Computed values

With hybrid DFT (HSE06), we obtain for triclinic Ca5As3O12F apatite a calculated smallest valence-to-conduction band separation at the same k-point of 6.25 eV and a calculated E_g (with SOC) of 6.23 eV.

Calculations on CaIrSb (Pnma) with DFT (r2SCAN) (remark: metallic, and in good metals electrons carry most of the heat) yield a bulk/shear modulus ratio of 2.74, a longitudinal sound velocity v_L of 4.16 km s⁻¹, a transverse speed of sound of 2.06 km s⁻¹, a mean sound speed of 2.32 km s⁻¹, a Debye temperature T_D of 248 K and a minimum lattice thermal conductivity of 0.59 W m⁻¹ K⁻¹.

Calculations on NbTa2O6 (P4_2/mnm) with DFT (r2SCAN) yield a distance to the convex hull of 67 meV per atom, a cohesive energy of 7.21 eV per atom, a calculated density of 8.58 g/cm^3 and a ΔH_f (incl. SOC) of -2.830 eV per atom.

Calculations on YRuRh2Ga4 (R-3m) with DFT (r2SCAN) yield a volume-specific absorption cross-section σ_abs/V of a small sphere in H₂O (400–700 nm) of 16 μm²/μm³ and a volume-specific absorption cross-section σ_abs/V of a small sphere in H₂O (700–1350 nm) of 4.9 μm²/μm³.